Calculated properties

Compound; Space group; Method; Remark; Top optical phonon [cm⁻¹]
V2CrIr9; P4/mmm; MACE-MPA-0 (machine-learned potential); without LO-TO splitting; 222
Y4SeS3; Cmmm, #65; PET-OMAD-S (machine-learned potential); without LO-TO splitting; 323
CaAu3Ni2; P6/mmm, #191; SevenNet-0 (machine-learned potential); without LO-TO splitting; 257
NiIn4; Im-3m, #229; optB88-vdW; without LO-TO splitting; 192
Zr2ZnAl; Pmmm, #47; PBEsol; without LO-TO splitting; 294
TaRhGa; Pnma, #62; SevenNet-l3i5 (machine-learned potential); without LO-TO splitting; 270
Sr2CaSn3O9; Pm, #6; rigid-ion Morse (force field); without LO-TO splitting; 843
Cd2In2O5; R3m, #160; MACE-MPA-0 (machine-learned potential); without LO-TO splitting; 545